Simulation summary

Q: What does DFT-r2SCAN give for AlIn3PSb3 [R3m]?
A: The lowest zone-center optical phonon frequency (negative if imaginary) is 45.29 cm-1.

Task: estimate the rev-vdW-DF2 result for an atomically thin sheet of WSeTe (under an in-plane biaxial strain of +1.2%).
Answer: lowest zone-center optical phonon frequency (negative if imaginary) 134.6 cm-1

Q: What does DFT-PBE give for SnGeO4 [Cmmm] (+3.6% shear strain between [001] and [010])?
A: The lowest zone-center optical phonon frequency (negative if imaginary) is 89.48 cm-1.

Task: estimate the DFT-PBEsol result for NaSbHf2O6 [No. 121].
Answer: calculated lowest direct band-gap energy E_dir 1.833 eV

Q: What does DFT-PBEsol give for Nb3Ag [Pm-3m] (remark: without LO-TO splitting)?
A: The highest Γ-point phonon frequency is 225 cm-1.

Task: estimate the DFT-PBE result for an atomically thin sheet of tungsten disulfide.
Answer: CBM depth below vacuum 3.87 eV

Q: What does DFT (LDA) give for a sheet of ScTeCl (-2% uniaxial strain along a shortest lattice vector)?
A: The directionally averaged hole effective mass (harmonic mean) is 1.514 m0.

Task: estimate the MACE-MPA-0+D3(BJ) (machine-learned potential) result for ordered AlSe0.75S0.25 [No. 156] ((0001) biaxial strain, ε = +1.6%).
Answer: volume 24.4 Å³ per atom